At the r²SCAN level, Si-doped α-Ga2O3 (R-3c) with 6.25% of the Ga sites substituted (2.6×10²¹ cm⁻³) (periodic neutral impurities, r2SCAN lattice of the undoped host, spin-orbit coupling neglected) (remark: the same calculation in HSE06 missed its lab check) shows an optical effective mass m*_opt from rigidly filling the undoped host's conduction band with as many electrons of 0.538 m0 and an unscreened intraband plasma energy ħω_p of the dopant-free host with the Fermi level rigidly shifted to the same electron density of 2.58 eV.
At the HSE level, Sc on Zr's site next to interstitial H in monoclinic ZrO2 (P21/c) (charge -1, spin 1/2, about C1 symmetry, nucleus: O with 4 Zr at 2.16 to 2.28 Å, 3.98 Å from the atom with the most spin) (remark: this charge is never the stable one) shows a ¹⁷O isotropic hyperfine coupling constant of -0.85 MHz, an axial component of the ¹⁷O hyperfine tensor, (A∥ − A_iso)/2 of -2.71 MHz, a Voronoi atomic spin population ρ of 0.022 electrons and a site-projected net spin of p character (PAW sphere) of 0.009 electrons.
According to PBEsol ΔSCF on r2SCAN+rVV10 geometries, a Si atom (bonded to Ti of the surface) of intact adsorbed SiI4 on TiN(100) (clean surface) (adsorption density 0.86 nm⁻²) (remark: its lab check passed, but had no case like this; partly dissociated, with a bond stretched by over 18%; at best metastable, as a reacted form is lower) has a Si 2p3/2 binding energy (referenced to the Fermi level, calibrated to one measured line) of 99.69 eV.
At the r2SCAN+rVV10 on r2SCAN geometries level, low-density a-SiO2 with one extra Mo atom (Fermi level in the centre of the gap) (remark: not checked against measurements; the glass is a bond-switching model; a higher charge may be more stable) shows an equilibrium charge state of 1 e.
At the transition-state theory with Eckart tunneling on PW6B95-D3(BJ)//ωB97X-D3(BJ) level, the gas-phase silylation Al(CH3)2Cl + Si2Cl6 → Al(SiCl3)(CH3)2 + SiCl4 (remark: not checked against measurements) shows a log10 k_HPL at 100 °C (k in cm³/molecule/s) of -33.6, a log10 k_HPL at 200 °C (k in cm³/molecule/s) of -29.7, a log10 k_HPL at 300 °C (k in cm³/molecule/s) of -27.2 and a log10 k_HPL at 400 °C (k in cm³/molecule/s) of -25.4.
According to DD-r2SCAN, a missing Si atom (v_Si) in sinoite (disilicon dinitride oxide) (global-minimum configuration found for each charge state) (remark: a doubtful state; not checked against measurements) has a trace of the relaxation volume tensor for q = +1, EF at the VBM of -11.5 Å³ and a trace of the relaxation volume tensor for q = +1, EF at the CBM of -1.3 Å³.
At the r²SCAN level, W_Ga with added H near the a-SiO2/a-InGaZnO4 interface (depth in a-InGaZnO4 = 0.3 Å, relative to interface 1) (remark: one site in one model; the passivant doesn't stay bonded at the defect; its depth differs with its charge; not checked against measurements) shows an energy gain on capture of a free H atom (positive if bound) without change of the charge state +3 of 3.67 eV, an energy gain on capture of a free H atom (positive if bound) without change of the charge state +2 of 3.14 eV and an energy gain on capture of a free H atom (positive if bound), Fermi level at the a-InGaZnO4 conduction band minimum of 3.29 eV.
At the PBE0-D3(BJ)//ωB97X-D3(BJ) level, the reactant complex of the gas-phase abstraction Pt(MeCp)(CH3)3 + Br → Pt(cyclo[C(CH2)CHCHCHCH])(CH3)3 + HBr (doublet spin state) (remark: not checked against measurements) shows a ΔH_298 with respect to the isolated reactants of -80.7 kJ/mol.
At the r2SCAN on r2SCAN+rVV10 geometries level, intact adsorbed [AlMe2Cl]2 on silanol-terminated SiO2 (α-cristobalite, (101) face) with 4.9 single ≡Si–OH sites per nm² (adsorption density 0.61 nm⁻²) (remark: partly dissociated, with a bond stretched by over 18%) shows a vacuum level (VL) shift due to the adsorbate, referenced to the adsorbate-free surface of 0.14 eV.
At the r2SCAN on HSE06 geometries level, Pt on Si's site in 4H-SiC (P63mc) (4H polytype, charge -2, spin 1, on the hexagonal site of Si, about C3v symmetry, nucleus: Pt with 4 C at 2.09 to 2.13 Å, part of the defect and with the most spin) (remark: the ground state is unsure) shows a Voronoi atomic spin population ρ of 0.721 electrons.
According to HSE06 on r2SCAN+rVV10 geometries, a bilayer of HfSSe (S-Hf-Se from the bottom) on ZrS2 in AbC BaC stacking (sites lettered from the bottom, anions in capitals, strained to a common lattice) (remark: not checked against measurements) has a VB edge position at Γ relative to E_vac on the upper side of -6.365 eV, a share of the VBM partial charge density in layer 1 from the bottom of 0.00 %, a share of the VBM partial charge density in layer 2 from the bottom of 100 %, a M-point conduction-band minimum (CBM) measured from the upper-surface vacuum level of -5.131 eV, a share of the CBM partial charge density in layer 1 from the bottom of 97 % and a share of the CBM partial charge density in layer 2 from the bottom of 3 %.
At the HSE level, the Hf-W pair (Hf_In–W_In) in indium gallium zinc oxide (No. 10) (cations ordered, sites In with 6 O at a mean 2.19 Å and In with 6 O at a mean 2.19 Å, net moment 1 μB at charge +3 and 2 μB at charge +2, taken in its metastable configuration at charge +3) (remark: the pair isn't bound at some charges; such barriers missed their lab check, and real ones can be far lower) shows a classical electron trapping barrier from configuration-coordinate potential energy curves, defect charge +3 before capture of 0.01 eV, a Marcus electron-capture barrier, q = +3 of 0.01 eV, a classical hole-capture energy barrier from the crossing of the configuration-coordinate curves, initial charge +2 of 0.63 eV and an Eb (Marcus), hole capture, q = +2 of 0.54 eV.
According to RPBE on r2SCAN geometries, Au-for-W substitution in amorphous Ta40W35Si25 (site average) (remark: not checked against measurements; a learned potential made the glass; only 1 site gave a value; sites were chosen for an easy hop of the host's atom) has a vacancy binding energy, Eb, with a neighbouring W vacancy (positive if attractive) of 0.25 eV, a migration energy for exchange with a neighbouring W vacancy of 2.02 eV and an excess activation energy of vacancy-mediated hopping over W's own (hop barrier difference less vacancy binding) of -0.82 eV.
At the ωB97M-V//r2SCAN+rVV10 level, the ligand transfer F* + Al(CH3)3 → CH3* + AlF(CH3)2, which hands CH3 to a top La atom (originally bonded to 9 F; already with 1 CH3 in place of as many F) on LaF3(0001) surface (simulation cell with a 1.33 nm² cross-section parallel to the surface) (remark: r2SCAN+rVV10 missed its lab check on barriers; a higher saddle may lie on the way; a lower path may exist; the ligand ends on another atom) shows an effective activation energy Ea,eff (largest uphill climb from any state to a later one, desorption included) of 2.33 eV.
According to RPBE//rev-vdW-DF2, the reaction CHCCHCHO* → CHCCHCO* + H* on Rh(100) has a forward activation barrier from the adsorbed reactant of 0.39 eV.
At the HISS level, a near-interface H_i at the GaN(0001)/Al2SiO5 interface (2.5 Å into the amorphous Al2SiO5 from interface 1, the Ga face, (0001), of GaN against Al2SiO5, bonded to 1 O at charge +1, bonded to 1 Al + 1 Si at charge -1) (remark: one site in one model; includes a wider rearrangement of the stack; the same calculation in HSE06 missed its lab check) shows an effective correlation energy U for defect charge q = 0 of -3.96 eV.